r2SCAN+rVV10 predicts that SnHfS₃ in Pnma, No. 62 has a binding energy of chains of 395 meV/Å. r2SCAN+rVV10 predicts that NbOF₃ in I4, No. 79 has a binding energy of chains of 320 meV/Å.